Computed values

## Sr6Si2O9Te (space group Fm-3m), (111) surface
DFT-r2SCAN results
E_surf: 1.08 J/m2

## Mg4Se3Br2 (space group Fdd2), Li incorporated on the Mg sublattice
the study of a defect (r2SCAN+rVV10, against HSE06's band edges, with one trapped carrier's self-interaction removed) results
ΔEf of the defect at midgap under optimal growth conditions for its formation: -0.12 eV

## (001)-oriented high-temperature BaSiO3 surface
DFT-r2SCAN results
semi-local DFT ionization potential (IP): 5.51 eV
semilocal EA: 0.16 eV

## ordered Mg0.75Cd0.25Se (space group I-42m)
DFT-HSE06 results
calculated minimum direct band gap: 3.08 eV

## Mg4ZnSe5 (space group R3m), (11-23) surface
r2SCAN+rVV10 results
E_surf: 0.73 J/m2

## KLa4AsTe4 (space group R-3m)
DFT-r2SCAN results
magnetization M: 0.00 μB per atom

## Pt4BaK (space group F-43m), H interstitial
DFT-r2SCAN results
ΔM_tot of the cell on adding one H atom: 0.00 μB

## (001)-oriented Pt5TiSi surface (space group I4/mmm)
RPBE results
remark: on the first side of (001), nearest to Pt and Si
DFT-RPBE CO2 dissociation barrier starting from the gas-phase molecule: 0.63 eV
RPBE transition-state energy for CO2 dissociation: 0.63 eV